Na<sub>4</sub>CdAs<sub>2</sub> (R-3m)
functional: HSE06
calculated smallest direct gap: 1.215 eV
hole effective mass (harmonic mean over directions): 0.644 mₑ
G<sub>H</sub>: 11.70 GPa
Hill-averaged Young's modulus: 29.88 GPa
c<sub>11</sub>: 43.68 GPa
c<sub>12</sub>: 10.55 GPa

ZnSnCl6 (R-3), +3% biaxial strain in the (0001) plane, other dimensions held
functional: DSH
calculated band-gap energy: 4.01 eV